Computed values

## TaTiMo2P4 in Pmm2
PET-OMAD-S (machine-learned potential) results
lowest optical phonon at the zone centre (negative if imaginary): 128.8 cm⁻¹

## rhombohedral SrSc2HfO6 in No. 146
r2SCAN meta-GGA results
lowest optical phonon at the zone centre (negative if imaginary): 115.8 cm⁻¹

## monoclinic In3GaP3As in No. 8, fixed In3GaP3Sb cell
MACE-MPA-0 (machine-learned potential) results
lowest optical phonon at the zone centre (negative if imaginary): 58.93 cm⁻¹

## cubic SrLaCdIn in No. 216
PET-MAD-S 1.6 (machine-learned potential) results
lowest optical phonon at the zone centre (negative if imaginary): 61.37 cm⁻¹

## monoclinic Pb5SnTe6 in No. 12, +1.5% (100) biaxial strain
HSE06 hybrid DFT results
lowest optical phonon at the zone centre (negative if imaginary): -35.54 cm⁻¹

## rhombohedral CdGa4As4S in No. 160
r2SCAN meta-GGA results
lowest optical phonon at the zone centre (negative if imaginary): 38.59 cm⁻¹
mean lattice thermal conductivity at 300 K: 16.06 W/(m K)
lattice thermal conductivity across the c axis at 300 K: 19.53 W/(m K)
mean lattice thermal conductivity at 300 K with a single isotope of each element: 16.45 W/(m K)

## monoclinic AlYO3 in No. 11
HSE06 hybrid DFT results
lowest optical phonon at the zone centre (negative if imaginary): -293.6 cm⁻¹

## tetragonal Ti3PdAg2 in No. 123
PET-OMat-S (machine-learned potential) results
lowest optical phonon at the zone centre (negative if imaginary): 68.27 cm⁻¹

## monoclinic Cu2PbSTeSe in No. 4
r2SCAN meta-GGA results
lowest optical phonon at the zone centre (negative if imaginary): 22.52 cm⁻¹

## tetragonal ZnLa2 in No. 123
MACE-MPA-0 (machine-learned potential) results
lowest optical phonon at the zone centre (negative if imaginary): 44.99 cm⁻¹

## hexagonal NaLuO2 in No. 194
DFT (PBEsol) results
lowest optical phonon at the zone centre (negative if imaginary): 31.12 cm⁻¹
mean lattice thermal conductivity at 300 K: 8.961 W/(m K)
lattice thermal conductivity across the c axis at 300 K: 11.17 W/(m K)
lattice thermal conductivity along the c axis at 300 K: 4.547 W/(m K)
mean lattice thermal conductivity at 300 K with a single isotope of each element: 8.964 W/(m K)

## orthorhombic AuSi in No. 62
HSE06 hybrid DFT results
lowest optical phonon at the zone centre (negative if imaginary): 39.48 cm⁻¹

## In2Al2PSb3 in P3m1
r2SCAN meta-GGA results
lowest optical phonon at the zone centre (negative if imaginary): 33.99 cm⁻¹

## rhombohedral Ge2SeTe in No. 160
r²SCAN+rVV10 results
lowest optical phonon at the zone centre (negative if imaginary): 52.44 cm⁻¹

## monoclinic CdHgS2 in No. 5, +1.2% (010) biaxial strain
r2SCAN meta-GGA results
lowest optical phonon at the zone centre (negative if imaginary): 30.36 cm⁻¹

## tetragonal AgHg2GaTe4 in No. 121, -1.2% (001) biaxial strain
BEEF-vdW results
lowest optical phonon at the zone centre (negative if imaginary): 15.95 cm⁻¹